Calculated properties

When monoclinic Fe5 O7 (space group Cm, No. 8) is calculated with PBEsol+DMFT at 600 K, the magnetic-ion contribution to the states at the poorer edge of that gap is 34 %.
We ran PBEsol+DMFT at 600 K on orthorhombic Li4 Mo1 O4 (space group Cmcm, No. 63) (double counting: following, bands: pbesol, kelvin: 600) and found that its magnetic-ion contribution to the states at the poorer edge of that gap is 70 %.
We ran PBEsol+DMFT at 600 K on rhombohedral Co1 O6 Sr3 Zn1 (space group R-3c, No. 167) (double counting: following, kelvin: 600) and found that its magnetic-ion contribution to the states at the poorer edge of that gap is 71 %.
When monoclinic Br1 Cl5 Mo2 O2 (space group P2_1, No. 4) (double counting: following, bands: pbesol, kelvin: 600) is calculated with PBEsol+DMFT at 600 K, the magnetic-ion contribution to the states at the poorer edge of that gap is 63 %.
When tetragonal Mn1 O4 Sr2 (space group I4/mmm, No. 139) (double counting: following, bands: pbesol, kelvin: 600) is calculated with PBEsol+DMFT at 600 K, the magnetic-ion contribution to the states at the poorer edge of that gap is 62 %.
When triclinic C2 Ca1 Fe1 O6 (space group P-1, No. 2) (double counting: following, kelvin: 600) is calculated with PBEsol+DMFT at 600 K, the magnetic-ion contribution to the states at the poorer edge of that gap is 13 %.
When tetragonal Ba3 Mo1 O5 (space group I4/mcm, No. 140) (double counting: following, bands: pbesol, kelvin: 600) is calculated with PBEsol+DMFT at 600 K, the magnetic-ion contribution to the states at the poorer edge of that gap is 66 %.
When tetragonal Ni2 O4 V1 (space group I4_1/amd, No. 141) (double counting: following, bands: pbesol, kelvin: 600) is calculated with PBEsol+DMFT at 600 K, the magnetic-ion contribution to the states at the poorer edge of that gap is 0.00 %.
When monoclinic Cl12 Ni2 Ru1 Zr1 (space group Pc, No. 7) is calculated with PBEsol+DMFT at 600 K, the magnetic-ion contribution to the states at the poorer edge of that gap is 66 %.
When orthorhombic Ni1 O4 Ru1 Zn1 (space group Imma, No. 74) (double counting: following, bands: pbesol, kelvin: 600) is calculated with PBEsol+DMFT at 600 K, the magnetic-ion contribution to the states at the poorer edge of that gap is 79 %.
We ran PBEsol+DMFT at 600 K on orthorhombic Ca3 Co1 O6 Zn1 (space group Cmcm, No. 63) and found that its magnetic-ion contribution to the states at the poorer edge of that gap is 0.00 %.